DFT results

formula & space group & method & magnetic moment [μB per atom] \\
\hline
SiF4 & I-43m & r2SCAN+rVV10 & 0.00 \\